crystal, space group, system, method, remark, principal ²⁷Al hyperfine value (smallest in size) [MHz], principal ²⁷Al hyperfine value (middle in size) [MHz], principal ²⁷Al hyperfine value (largest in size) [MHz]
sapphire (Al2O3), -, "Sc_Al center, charge +1, spin 1/2, about C1 symmetry, nucleus: Al with 6 O at 1.82 to 1.99 Å, 1.86 Å from the atom with the most spin", DFT-HSE06, the isotropic part lacks core polarization, -23.2, -25.5, -25.7
wurtzite AlN, P63mc, "Ti on Al's site next to interstitial H, charge -1, spin 1/2, about Cs symmetry, nucleus: Al with 4 N at 1.85 to 1.91 Å, 3.22 Å from the atom with the most spin", DFT-HSE06, the isotropic part lacks core polarization, 9.65, 10.5, 13.2